DFT results

## Ca1 Mn2 Sb2 [P2_1/m, no. 11]
HSE06 hybrid DFT results
remark: doubtful
ΔEf: -0.56 eV/atom